Al3AsTe3 (No. 8), hole carriers
functional: HSE06 + SOC
S at carrier concentration 1e+18 cm⁻³ and T = 900 K: 622 μV/K
S at carrier concentration 1e+19 cm⁻³ and T = 900 K: 462 μV/K
S at carrier concentration 1e+20 cm⁻³ and T = 900 K: 265 μV/K
S at carrier concentration 1e+21 cm⁻³ and T = 900 K: 75 μV/K

alpha-Zn3(BO3)(PO4)
functional: r2SCAN
average on-site harmonic force constant for zinc: 158 N/m
average on-site harmonic force constant for boron: 611 N/m
average on-site harmonic force constant for phosphorus: 1006 N/m
average on-site harmonic force constant for oxygen: 338 N/m

CuGa3As2Te2 (No. 115), temperature: 300 K
functional: r2SCAN+rVV10
κL ∥ a (within one 100 nm grain): 7.8 W m⁻¹ K⁻¹
b-axis lattice thermal conductivity of a single 100 nm grain: 7.8 W m⁻¹ K⁻¹
κL ∥ c (within one 100 nm grain): 3.9 W m⁻¹ K⁻¹

SnVO4 (No. 65), temperature: 300 K
functional: r2SCAN+U
50% thermal conductivity accumulation frequency: 114 cm⁻¹
90% thermal conductivity accumulation frequency: 276 cm⁻¹